Crystal	System	Functional	Remark	QTAIM charge of the reacting Si atom in the transition state [e]	QTAIM charge of the reacting O atom in the transition state [e]	QTAIM charge of the reacting F atom in the transition state [e]	QTAIM charge of the reacting N atom in the transition state [e]
hydroxylated (101) surface of α-cristobalite SiO2 with 4.9 single silanol groups nm⁻²	etch step (*O)3Si(OH) + HF(g) + NH3(g) → (*O)2SiF(OH) + *OH + NH3(g) (HF breaking the Si-O back bond, with NH3 as the proton's relay), cell area 1.63 nm²	r²SCAN+rVV10	the saddle covers only a later part of the step	3.36	-1.52	-0.87	-1.10